Simulation summary

We ran HSE06 on r²SCAN geometries on an O atom (bonded to 2 In and 2 Ga at 1.88 to 2.42 Å) in amorphous InGaZnO$_4$ quenched at 3 K/ps (no defects, quench #4) (remark: such values missed their lab check; a learned potential made the glass; the sign means little, as η is near 1) and found that its ¹⁷O quadrupole coupling constant (C_Q) is 3.87 MHz.